DFT results

| compound | method | remark | result |
|---|---|---|---|
| Pd20Te7(10-11) [R-3]/TlBiTe2(11-20) [R-3m] interface | r2SCAN+rVV10 | this method failed a lab check: work of separation | work of separation W_sep 1.41 J/m² |
| MgTiO3(01-12) [R-3]/WSe2(0001) [P6_3/mmc] interface, fit 2 | r2SCAN+rVV10 | - | work of separation W_sep 0.413 J/m²; minimum distance across the interface d_min 3.00 Å; interface dipole (ID) 0.190 eV |